Q: What does r2SCAN meta-GGA give for orthorhombic Sr2IrPdAl4 (space group Amm2, #38)?
A: The Sr 4d contribution to N(EF) in states per eV per Sr atom is 0.46, the Ir 5d contribution to N(EF) in states per eV per Ir atom is 0.43, the Pd 4d contribution to N(EF) in states per eV per Pd atom is 0.13 and the Al 3p contribution to N(EF) in states per eV per Al atom is 0.42.